hybrid DFT (HSE06) gives the v(Sc)⁰ defect in monoclinic O9Sc2Y4 in C2/m (supercell size: 30 atoms) a theoretical largest gap near E_F of 3.044 eV, a theoretical HOMO-LUMO gap of 2.259 eV, a net μ_spin per cell of 1 Bohr magnetons and a largest local magnetic moment (spin contribution) of 0.410 Bohr magnetons.